| compound | symmetry | system | functional | remark | result |
|---|---|---|---|---|---|
| In2Lu6N | Fm-3m | - | TM | - | volume 22.7 Å³/atom |
| Hg2CdMgS4 | Pmm2 | - | SCAN+rVV10 | - | volume 24.5 Å³/atom |
| RhNb8 | Fmmm | - | DFT-PBEsol | - | elastic Debye temperature 343.9 K |
| B2 PdMn | - | under biaxial strain of -3% in the (111) plane | DFT-HSE06 | not the ground state | net magnetic moment 2.42 μB/atom |